Computed values

We ran RPBE on rescaled rev-vdW-DF2 geometries on Sb substituting for one Ru atom at a depth of 2.1 Å in Ru(0001) (remark: the same calculation in rev-vdW-DF2 missed its lab check on pure metals) and found that its substitution energy E_sub with SbH3 gas minus 3/2 H2 as the Sb reservoir and solid Ru as the Ru reservoir is -0.08 eV and its ΔE_seg (this site minus the equivalent site at 4.2 Å depth) is -0.04 eV. We ran RPBE on rescaled rev-vdW-DF2 geometries on Ga in place of one Mo atom in the top plane of the stepped Mo(321) surface (remark: the same calculation in rev-vdW-DF2 missed its lab check on pure metals) and found that its substitution energy E_sub with GaH3 gas minus 3/2 H2 as the Ga reservoir and solid Mo as the Mo reservoir is -2.67 eV and its ΔE_seg (this site minus the equivalent site at 4.0 Å depth) is -1.51 eV. We ran BEEF-vdW on rescaled rev-vdW-DF2 geometries on Al in place of one N atom in the top plane of the N-terminated ε-TaN(10-11) surface (Al displaced from the lattice site after relaxation) (remark: the same calculation in rev-vdW-DF2 missed its lab check on pure metals; metastable, as the impurity lies lower away from the site) and found that its substitution energy (Al taken from solid Al, N returned to gaseous NH3 minus 3/2 H2) is 2.07 eV and its ΔE_seg (this site minus the equivalent site at 4.8 Å depth) is -5.67 eV. When substitutional P on the Ti site 4.5 Å below the Si-terminated C49-TiSi2(021) surface (axes a < c < b, P relaxes off the site) is calculated with r²SCAN+rVV10 on rescaled rev-vdW-DF2 geometries (remark: the same calculation in rev-vdW-DF2 missed its lab check on pure metals; the real surface would probably be partly covered by its own adatoms; metastable, as a structure with a displaced host atom lies over 1 eV lower), the substitution energy E_sub with PH3 gas minus 3/2 H2 as the P reservoir and solid Ti as the Ti reservoir is 4.85 eV. When Hf in place of one Si atom 0.4 Å below the Si-terminated NbSi2(10-12) surface is calculated with BEEF-vdW on rescaled rev-vdW-DF2 geometries (remark: the same calculation in rev-vdW-DF2 missed its lab check on pure metals), the Hf_Si defect formation energy with chemical potentials from solid Hf and solid Si is 0.92 eV and the ΔE_seg (this site minus the equivalent site at 4.1 Å depth) is -0.59 eV. We ran BEEF-vdW on rescaled rev-vdW-DF2 geometries on one germanium atom incorporated on the aluminum sublattice of NiAl at 4.2 Å below the Al/Ni-terminated (110) face (remark: the same calculation in rev-vdW-DF2 missed its lab check on pure metals) and found that its Ge_Al defect formation energy with chemical potentials from solid Ge and solid Al is 1.13 eV. When one Mo atom replacing one Si atom 4.4 Å under the Si-terminated (112) face of MoSi2 in its tetragonal form is calculated with RPBE on rescaled rev-vdW-DF2 geometries (remark: the same calculation in rev-vdW-DF2 missed its lab check on pure metals), the Mo_Si defect formation energy with chemical potentials from solid Mo and solid Si is 2.18 eV. When one fluorine atom incorporated on the nickel sublattice of NiSi at 1.6 Å below the Ni/Si-terminated (010) face (cell edges b₀ < a₀ < c₀, F sits off the site in the optimized structure) is calculated with r²SCAN+rVV10 on rescaled rev-vdW-DF2 geometries (remark: the same calculation in rev-vdW-DF2 missed its lab check on pure metals; metastable, as the impurity lies over 1 eV lower away from the site), the formation energy of substitutional F on the Ni site, with μ_F from gas-phase HF − ½ H2 and μ_Ni from ferromagnetic bulk Ni is 3.49 eV and the ΔE_seg (this site minus the equivalent site at 5.0 Å depth) is 0.08 eV. When Ge substituting for one Ir atom at a depth of 3.8 Å in Ir(100) is calculated with rev-vdW-DF2 (remark: this method missed its lab check on pure metals; the real surface reconstructs, unlike this one), the Ge_Ir defect formation energy with chemical potentials from solid Ge and solid Ir is 0.59 eV. When Si in place of one Ru atom 0.2 Å below the Ru/Si-terminated CsCl-type RuSi(110) surface is calculated with rev-vdW-DF2 (remark: this method missed its lab check on pure metals), the Si_Ru defect formation energy with chemical potentials from solid Si and solid Ru is 1.65 eV and the ΔE_seg (this site minus the equivalent site at 4.2 Å depth) is -1.73 eV. When one nickel atom incorporated on the cobalt sublattice of CoSi at 3.0 Å below the Co/Si-terminated (100) face is calculated with BEEF-vdW on rescaled rev-vdW-DF2 geometries (remark: the same calculation in rev-vdW-DF2 missed its lab check on pure metals; the clean slab may be magnetic), the substitution energy (Ni taken from ferromagnetic solid Ni, Co returned to ferromagnetic solid Co) is 0.05 eV. We ran rev-vdW-DF2 on substitutional Hf on the Ni site 3.8 Å below the Ni-terminated δ-Ni2Si(100) surface (lattice constants ordered b < a < c) (remark: this method missed its lab check on pure metals; the clean slab may be magnetic; a whole plane shifted sideways, so it may depend on the slab's size) and found that its reaction energy for substituting Hf for Ni, consuming solid Hf and forming ferromagnetic solid Ni is 0.94 eV. We ran rev-vdW-DF2 on C in place of one Mo atom 4.1 Å below the Si-terminated Mo3Si(110) surface (C relaxes off the site) (remark: this method missed its lab check on pure metals) and found that its ΔE for host + CH4(g) → host with C in place of one Mo + 2 H2(g) + Mo(s) is 4.04 eV. We ran r²SCAN+rVV10 on rescaled rev-vdW-DF2 geometries on Sb substituting for one Ti atom at a depth of 1.3 Å in Al-terminated γ-TiAl(110) (indexing convention: 4 atoms per unit cell) (remark: the same calculation in rev-vdW-DF2 missed its lab check on pure metals; the slab may have a lower magnetic state) and found that its substitution energy E_sub with SbH3 gas minus 3/2 H2 as the Sb reservoir and solid Ti as the Ti reservoir is -1.30 eV and its ΔE_seg (this site minus the equivalent site at 4.2 Å depth) is -0.96 eV. We ran BEEF-vdW on rescaled rev-vdW-DF2 geometries on Ga substituting for one Nb atom at a depth of 4.6 Å in Nb(110) (remark: the same calculation in rev-vdW-DF2 missed its lab check on pure metals) and found that its substitution energy E_sub with GaH3 gas minus 3/2 H2 as the Ga reservoir and solid Nb as the Nb reservoir is -2.02 eV. When W in place of one Rh atom 2.2 Å below the Rh(111) surface is calculated with RPBE on rescaled rev-vdW-DF2 geometries (remark: the same calculation in rev-vdW-DF2 missed its lab check on pure metals), the W_Rh defect formation energy with chemical potentials from solid W and solid Rh is -1.56 eV and the ΔE_seg (this site minus the equivalent site at 4.3 Å depth) is -0.49 eV.